[r²SCAN] Co1 Ni1 Zn2 (Fm3̄m), Ni-site Fe (Fe(Ni)), on 1 of 8 sublattice sites: N(E) within ~0.4 eV of EF = 0.608 states/eV per atom, spin polarization around the Fermi energy = -31.40 %, net magnetic moment of the simulation cell (spin only) = 12.71 μB, maximum local spin moment = 2.871 μB
[PBEsol] Al1 Au4 Sc1 Zn2 (R3̄m): N(E) within ~0.4 eV of EF = 0.367 states/eV per atom
[r2SCAN+SOC] Ag2 Cu1 In1 S4 (I4̄), neutral interstitial Li atom (Liᵢ), 32-atom supercell: N(E) within ~0.4 eV of EF = 0.588 states/eV per atom
[HISS] As3 La8 Pt1 Te4 (R3̄m): N(E) within ~0.4 eV of EF = 0.506 states/eV per atom